Calculated properties

Formula; Symmetry; Functional; Colour CIELAB (L*); Colour CIELAB (a*); Colour CIELAB (b*); Colour CIELAB (C*)
orthorhombic CaAuGaAl; Amm2; DFT (r2SCAN); 80; 1; -1; 1
hexagonal Ca3CuAl3Si2; P-62m; DFT (r2SCAN); 81; -1; 4; 4
tetragonal NbV3Mo2; P4/mmm; DFT (r2SCAN); 82; -1; 4; 4
Pd5CuAs; P4/mmm; DFT (r2SCAN); 79; 0.00; -1; 1
tetragonal PdAl4Ge; I41/amd; DFT (r2SCAN); 82; 0.00; -5; 5
hexagonal ScMgGa; P63/mmc; DFT (r2SCAN); 74; 6; 7; 9
Tb4PtGa12; Im-3m; DFT (r2SCAN); 82; 1; -1; 1
hexagonal ScAuSi; P-6m2; DFT (r2SCAN); 77; 1; 0.00; 1
orthorhombic Ca2SnGe; Amm2; DFT (r2SCAN); 73; -4; 1; 4
orthorhombic SrCu6Sn6; Immm; DFT (r2SCAN); 87; -1; 1; 1
tetragonal Rh2ZnIn; P4/mmm; DFT (r2SCAN); 78; -1; 2; 2
BaSrCa2Ni; P4/mmm; DFT (r2SCAN); 81; -2; 4; 4
monoclinic W2Ni6Ru; C2/m; DFT (r2SCAN); 84; -1; 1; 1
orthorhombic Cu2IrO6; Pnnm; DFT (r2SCAN); 80; -1; 1; 2
V5B2P; I4/mcm; DFT (r2SCAN); 78; 1; 3; 3
tetragonal Pt9AuGa2; P4/mmm; DFT (r2SCAN); 85; -5; 5; 7
Sr2Pt3Al4Si; P-4m2; DFT (r2SCAN); 86; -5; 8; 9
NdScSi; I4/mmm; DFT (r2SCAN); 74; 2; 1; 3
tetragonal V3Co4Zn; P4/mmm; DFT (r2SCAN); 81; 2; -1; 3
rhombohedral Sc4Ir2PdGa; R-3m; DFT (r2SCAN); 67; 3; 3; 4
tetragonal Mg3ZnIn12; P4/mmm; DFT (r2SCAN); 97; 0.00; 0.00; 1
ScHf4Al; C2/m; DFT (r2SCAN); 80; 0.00; 2; 2
tetragonal Zr2CrIn; P4/mmm; DFT (r2SCAN); 79; 0.00; 0.00; 0.00
Pd3Ag; Pm-3m; DFT (r2SCAN); 84; 0.00; 3; 3